We ran r2SCAN+D3(BJ) on a 2D form of S2Sb6Se2Te5 in C2/m (thickness of 2 layers) and found that its mean NN distance is 2.847 Å, its thickness between the outermost atoms is 17.64 Å and its average interlayer spacing is 10.20 Å. When a (110) film of Ta5W4Ru (about 9 Å thick, with Cu for the outermost Ru) is calculated with vdW-DF2, the electronic DOS in a window of about ±0.2 eV centered on the Fermi energy is 0.797 states/eV per atom. We ran HSE06+D3(BJ) on ZrSi3S8 in P-3m1 and found that its calculated electronic band gap is 1.09 eV. We ran WC on Pb3S4Zn in Pm-3m and found that its calculated electronic band gap is 0.00 eV.